DFT results

gaseous FeCl2(CO)⁻, quartet, anion of: carbonyldichloroiron; ωB97X-D3(BJ); ZPE correction: 0.253 eV; lowest harmonic vibrational frequency: 52 cm⁻¹; highest normal-mode frequency (harmonic): 2017 cm⁻¹
bare Mo(110), reaction Hf(NMe2)4 → Hf(NMe2)3* + NMe2* (Hf(NMe2)4 = tetrakis(dimethylamido)hafnium) at a full inhibitor layer of acetylacetone (enol) (bound by Hacac → C5H7O2* + ½ H2; 3.3 per nm²), less one molecule per cell,, 1.54 nm² cell, gas at 10 Pa; transition-state theory on rev-vdW-DF2//r²SCAN+rVV10 (remark: not checked against measurements; an unconfirmed saddle; with estimated vibrations); log10 k$_{fwd}$ (k$_{fwd}$ in s⁻¹, adsorbed reactant) at 250 °C: -3.4
Cu3P (P-3m1), r2SCAN structure; PBEsol + Boltzmann transport with a constant mean free path (remark: not checked against measurements; the lattice has imaginary phonons at 295 K in one or more functionals); Δρ$_⊥$/ρ$_0$ (orbital, averaged over three axes, Bλ = 100 T·nm): 0.98 %; Δρ$_⊥$/ρ$_0$ (orbital, averaged over three axes, Bλ = 1000 T·nm): 32 %; orbital Δρ/ρ (B ∥ I, three-axis average, Bℓ = 100 T nm): 0.41 %; orbital Δρ/ρ (B ∥ I, three-axis average, Bℓ = 1000 T nm): 13 %
H$_3$O⁺-mediated In–N bond hydrolysis in In(OH)$_2$(H$_2$O)–NH$_2$ (InN cluster model) in aqueous solution, with 3 extra water molecules treated explicitly, 1 mol L⁻¹ etchant, via hydrolysis; r²SCAN-D4/SMD//B3LYP-D4 (remark: this method missed its lab check; the metal has fewer neighbors than in many solids, so may react far more easily than its film; the metal may hold too few waters; ωB97M-V's barriers on metals are below measured ones); overall free-energy barrier ΔG‡ (25 °C, largest climb from the reactants or any earlier minimum): 48.2 kJ mol⁻¹; log₁₀(k$_{TST}$/s⁻¹) per bond (25 °C, [etchant] = 1 M): 4.3
Ge(100)-(2×1):Cl with one Cl on each dimer atom, etch step (*Ge)2(*GeCl)GeCl → the surface without it + GeCl2(g) (GeCl2 leaving, with its neighbour's Cl), 1.28 nm² supercell; r²SCAN+rVV10 (remark: this method missed its lab check on desorption; for the first to leave a perfect terrace); net reaction energy after product desorption: 3.69 eV
the aqueous cleavage of the Si-O bond of Si(OH)2F-OH by HF2⁻, 3 further explicit waters, etchant at 1 mol/L, associative path; PBE0-D3(BJ)/SMD//B3LYP-D4 (remark: this method missed its lab check; the change with temperature is unreliable); log₁₀(k$_{TST}$/s⁻¹) per bond (80 °C, [etchant] = 1 M): 6.5
TiN(111), with a full layer of O in the places of the next N, and H on one O in three, Si atom (in C6H19N2Si, which has no bond to the surface; bonded to 2 N and 2 C) of reacted SiMe2(NMe2)2 (turned into C6H19N2Si (with H from the slab, with no bond to the surface)), coverage 1.08 per nm²; r²SCAN ΔSCF on r²SCAN+rVV10 geometries (remark: not checked against measurements; an idealized termination; other products may be lower); initial-state part of the Si 2p3/2 shift (relative to Si bonded to 2 N and 2 C in gaseous SiMe2(NMe2)2, after adding the adsorbate-free surface's work function): 2.06 eV
Sc in place of Al at the 180° domain wall on (10-10) in wurtzite AlN, the zigzag inversion boundary IDB*, at -2% biaxial strain across the polar axis, charge 0, one defect per 92 Å² of wall, wall moving held flat; HSE06 on r²SCAN+rVV10 geometries (remark: not checked against measurements); energy barrier for the domain wall to step through the defect in the easier direction: 3.832 eV; activation energy of the single wall step that crosses the defect, taken in the harder direction: 3.885 eV; E$_a$ for domain-wall motion past the defect (overall, easy direction): 3.884 eV; overall barrier to wall passage through the defect, higher-barrier direction: 3.903 eV; domain-wall motion barrier without the defect, for the same wall area: 3.769 eV
Si(111) slab with every first-layer Si singly terminated by H, surface Si atom (bonded to H and 3 Si; level with the surface's top heavy atom; one of 9 alike); HSE06 ΔSCF on r²SCAN+rVV10 geometries; Si 2p3/2 photoelectron peak position on a vacuum-referenced binding-energy scale calibrated with one experimental line: 104.24 eV; Si 2p3/2 binding energy shift relative to the substrate peak: 0.18 eV
perovskite SrTiO$_3$ with 1 In and 1 Ta both substituting for Ti per 4 formula units, energetically preferred among sampled configurations, mechanically free, P1 structure; r²SCAN+rVV10 (remark: not checked against measurements); O character of the VBM: 0.98; relative contribution of Ti orbitals to the CB edge: 0.90; relative contribution of O orbitals to the CB edge: 0.08
wurtzite Al0.67Sc0.33N with La on 8.33% of the cation sites, (0001) film at +2% biaxial strain, one quasi-random Al28Sc16La4N48 cell, single domain; DFT-PBEsol (remark: not checked against measurements); stiffness coefficient C11: 230 GPa; stiffness coefficient C12: 127 GPa; stiffness coefficient C13: 122 GPa; stiffness coefficient C33: 159 GPa; stiffness coefficient C44: 88 GPa
MoOCl$_4$ adsorbed on a-Si$_2$N$_2$O (1.7 NH$_2$ nm⁻², 3.4 OH nm⁻², 3.4 NH nm⁻²), molecular adsorption, coverage 0.85 nm⁻²; RPBE-D3//r²SCAN+rVV10 (remark: not checked against measurements; the gap nearly closes, so it's sensitive to the cell and method; one small patch, and a learned potential made the glass; the surface is metastable, as it has a lower form); adsorption energy, defined as E(adsorbate/surface) − E(surface) − E(free adsorbate): -0.98 eV
the reaction TiCl2* → TiCl* + Cl* on Si-terminated C49-TiSi2(021) (axes a < c < b); rev-vdW-DF2 (remark: this method missed its lab check); energy barrier for the surface reaction from the adsorbed initial state: 0.29 eV
a-SiO$_2$ (4.1 OH/nm²), C atom (in C8H11O2Si; bonded to H and 2 C; one of 5 alike) of the adsorbed product of the step O-H* + SiPh(OMe)3 → O-SiPh(OMe)2* + MeOH, surface coverage 0.69 nm⁻²; r²SCAN+rVV10 (remark: one small patch, and a learned potential made the glass; the surface is metastable, as it has a lower form; the product may have lower forms); C–H bond length: 1.08 Å; d(C–C): 1.39 Å; perpendicular height above the outermost heavy atom of the adsorbate-free substrate: -1.1 Å
substitutional Cu on the Si site at the Si-terminated CoSi$_2$(111)/Ta-terminated WC-type TaN(0001) coincidence interface, 1 solute per 0.86 nm², 7:12 surface unit cell match, twist angle 10.9°, TaN strain -2.2% and -2.2%; DFT-r2SCAN (remark: this method missed its lab check; an idealized interface, with no sites tried inside the TaN; the conductor would break within itself first); Rice-Wang strengthening energy per solute atom (positive = strengthening, negative = embrittling), solute remaining on the CoSi$_2$ surface: 0.45 eV; ΔW$_{sep}$/A, solute on the CoSi$_2$ fracture surface: 0.08 J m-2
one excess Ni atom in methyl-terminated silicate glass (SiCOH) having 2 methyl groups per 3 Si atoms, q = +1, mean over supercells; DFT-r2SCAN (remark: the glass is a bond-switching model); Bader charge of Ni at the migration saddle point: 0.76 e; total magnetic moment at the transition state of migration: 1 μB; nearest-neighbour distance of Ni at the migration saddle point: 1.93 Å; network deformation energy of the glass in the activated state of the diffusion hop: 0.63 eV
gas-phase reaction AlH2Br → AlBr + H2; ωB97M-V//PBE0-D3(BJ) (remark: this method missed its lab check on main-group barriers; the program warned about an electronic state); activation enthalpy at 298 K (one step): 316.0 kJ mol⁻¹
vacuum-separated HfO$_2$ (101) slab containing 6 cation planes and constructed from the tetragonal structure (space group P42/nmc), indices referred to a 3.6 × 3.6 × 5.2 Å cell, clean surfaces, 2 In substituting for Hf and 1 O vacancy per 45 Å² surface cell, dopants in the second cation layer from the surface; r²SCAN on r²SCAN+rVV10 geometries (remark: not checked against measurements; the doped film is only metastable); solution energy (taking up bixbyite In2O3 and giving off monoclinic HfO2): 0.091 eV per In; dopant-induced shift in the vacuum-level step ΔE$_{vac}$ (dopant side minus far side): -0.92 eV
the gas-phase dissociative ionization e⁻ + TiCl(NH3) → TiCl⁺ + NH3 + 2 e⁻; CCSD(T)//ωB97X-D3(BJ) (remark: not checked against measurements; a ground state's spin is unsure); thermochemical threshold at 0 K: 8.08 eV
wurtzite aluminum nitride (P6$_3$mc, No. 186), Sb substituting for Al (Sb$_{Al}$), q = +2; DFT-PBEsol; on-site IFC of Sb (softest axis): 29.7 eV/Å²; middle eigenvalue of the on-site force-constant matrix of Sb: 34.2 eV/Å²; Sb self-force constant along the stiffest principal axis: 34.2 eV/Å²
β-Si3N4(0001) with 6.0 OH and 6.0 NH per nm², acetylacetone (enol) adsorbed, 1.50 nm² cell; transition-state theory on HSE06-D3(BJ)//r²SCAN+rVV10 (remark: not checked against measurements; the slab has a lower form); Arrhenius parameter E$_a$ of molecular desorption at 250 °C: 0.66 eV; log10[k$_{des}$,mol (s⁻¹)] at 150 °C: 9.3; log10[k$_{des}$,mol (s⁻¹)] at 250 °C: 10.8; log10[k$_{des}$,mol (s⁻¹)] at 350 °C: 11.8; log10[k$_{des}$,mol (s⁻¹)] at 450 °C: 12.5
amorphous MoO3 with 4.1 OH per nm² (a model of molybdenum's native oxide), reaction O-H* + Hf(NMe2)4 → O-Hf(NMe2)3* + HNMe2 (Hf(NMe2)4 = tetrakis(dimethylamido)hafnium), 1.46 nm² cell, gas at 10 Pa; transition-state theory on rev-vdW-DF2//r²SCAN+rVV10 (remark: this method missed its lab check on sticking probabilities; a structure isn't fully relaxed; an electron probably moves on adsorption; an upper limit; its electronic state is in doubt; no saddle was found; one patch of a glass that a learned potential made; the path was followed in a higher electronic state); common logarithm of the net per-site reaction rate in s⁻¹ at 150 °C, competition from other reactions ignored: 4.1; common logarithm of the net per-site reaction rate in s⁻¹ at 250 °C, competition from other reactions ignored: 4.1; common logarithm of the net per-site reaction rate in s⁻¹ at 350 °C, competition from other reactions ignored: 4.0; common logarithm of the net per-site reaction rate in s⁻¹ at 450 °C, competition from other reactions ignored: 4.0
copper (Cu) (Fm$\bar{3}$m, No. 225), Re_Cu at the (111) intrinsic stacking fault; PBEsol on r²SCAN geometries (remark: not checked against measurements); segregation energy at the site closest to the fault plane (negative = bound): 0.065 eV; E$_{seg}$ at the most stable site near the fault, negative for binding: -0.017 eV
the reaction MoOI2* → MoOI* + I* on Si-terminated tetragonal MoSi2(112); harmonic transition-state theory on optB88-vdW//rev-vdW-DF2 (remark: the same calculation in rev-vdW-DF2 missed its lab check on barriers; the surface itself rearranges; no saddle, as the path falls straight to the products); log10 of the forward rate coefficient in s⁻¹ at 200 °C: 13.0; log10 of the forward rate coefficient in s⁻¹ at 300 °C: 13.1; log10 of the forward rate coefficient in s⁻¹ at 400 °C: 13.1; log10 of the site-normalized backward rate constant in s⁻¹ at unit coverages, 300 °C: 8.8